Calculated properties

## TiTaW<sub>2</sub> [F-43m]
r²SCAN results
lightness in the CIE L*a*b* color space: 77
CIELAB a* (+ red, − green): -2
CIELAB b*: 2
C* value in CIELAB color space: 3